First-principles data

Within r²SCAN, Ho8Bi3O8Te in P4/mmm, no. 123 is found to have a density of 9.38 g/cm^3, an energy relative to the most stable decomposition products of 1 meV atom⁻¹ and a total DOS at the Fermi energy of 0.09 per eV per atom.
Within r²SCAN, La2Th3BSb3 in P63/mcm is found to have a density of 8.77 g/cm^3, a cohesive energy Ec of 5.36 eV atom⁻¹ and a total DOS at the Fermi energy of 0.79 per eV per atom.